DFT results

With HSE06 hybrid DFT, we obtain for YAuGe [P63mc] (remark: without LO-TO splitting) a highest zone-center phonon frequency of 204 cm-1.
With r2SCAN+rVV10, we obtain for rucklidgeite (PbBi2Te4) (remark: without LO-TO splitting) a highest zone-center phonon frequency of 143 cm-1.
Calculations on RbCrTeS [Cm] with WC (remark: doubtful) yield a hole mass (harmonic mean over directions) of 5.601 m_e.
Calculations on Ga3NAs2 [P3m1] with DFT (PBEsol) yield a lowest optical phonon at the zone centre (negative if imaginary) of 40.12 cm⁻¹.
With optB86b-vdW, we obtain for Fe4Ir [I4/m, no. 87] a net magnetic moment of 2.2 μB/atom.
Calculations on Ca3ZnO4 [Pm, no. 6] with r2SCAN+D3(BJ)-ATM (remark: doubtful) yield a hole mass (harmonic mean over directions) of 1.618 m_e.
With HSE06 hybrid DFT, we obtain for Cd4Hg2S3TeSe2 [Cm, no. 8] a calculated band gap of 0.7 eV.
With TPSS, we obtain for AlB4N5 [Imm2] (remark: doubtful) a mean electron effective mass of 0.39 m_e.
Calculations on HfTeH2 [R3m, no. 160] with DFT (PBEsol) yield a shear modulus (Hill average) of 66.97 GPa, a Young's modulus (Hill average) of 164.5 GPa, an elastic constant C11 of 216.8 GPa, an elastic constant C12 of 52.73 GPa, an elastic constant C13 of 35.75 GPa and an elastic constant C33 of 224.9 GPa.
Calculations on TiZr3S5Se3 [P3m1, no. 156] with HSE06 hybrid DFT yield a mean electron effective mass of 0.65 m_e.
Calculations on ordered SrSe0.8Te0.2 [Immm, no. 71] (under uniaxial strain of +3.6% in the [001] direction) with BEEF-vdW yield a volume of 34 Å³/atom.
Calculations on VWS3Se [P3m1] (on the lattice of TaWS3Se) with DFT-LDA yield a density of states within about 0.2 eV of the Fermi level of 0.447 states/eV per atom, a spin polarisation near the Fermi level of -19.30 % and a largest spin moment on one atom of 0.462 μB.